DFT results

compound; space group; case; theory; remark; result
tetragonal La₂Cu₄P₃; I4̄m2; -; GGA-PBEsol; without LO-TO splitting; highest zone-center phonon 379 cm⁻¹
monoclinic SrMg₂NiF₈; P2/m; -; HSE; -; largest spin moment on one atom 1.806 μB
SnC9Si2; P-4m2; +2.4% uniaxial strain along [110]; HSE; doubtful; theoretical band gap 0.51 eV
trigonal ordered AlTe₀.₅Se₀.₅; P3m1; -; vdW-DF; -; volume 31.3 Å³ per atom